Calculations on an interstitial H atom paired with a W-on-Hf substitution in monoclinic HfO2 (charge 0, spin 1/2, about C1 symmetry, nucleus: W with 1 H at 1.64 Å and 7 O at 2.01 to 2.23 Å, part of the defect and with the most spin) with DD-PBE0 on HSE06 geometries yield a Voronoi atomic spin population ρ of 0.777 electrons.

Calculations on an interstitial O atom paired with a N substitutional in alpha-Ge (at the measured lattice, charge 0, spin 1/2, about C1 symmetry, nucleus: Ge with 4 Ge at 2.44 to 2.45 Å, 2.45 Å from the atom with the most spin) with PBEsol on HSE06 geometries yield a Voronoi atomic spin population ρ of 0.040 electrons.